We ran r²SCAN on an O atom (bonded to 1 In, 2 Ga and 1 Zn; 3.01 Å from the defect) at an O vacancy holding one H (charge -1; as H on metal; the missing O was bonded to 1 In and 3 Zn; nearest metals In at 1.4 Å, Zn at 2.2 Å, Zn at 2.4 Å, Zn at 3.0 Å and In at 3.2 Å) in amorphous InGaZnO4 (a-InGaZnO4) (remark: such values missed their lab check; a learned potential made the glass; metals trap two of the electrons, and in HSE06 such forms are almost never as stable as charge +1; includes a lasting rearrangement of the glass) and found that its oxygen-17 quadrupolar coupling C_Q is -1.46 MHz and its EFG tensor asymmetry is 0.82.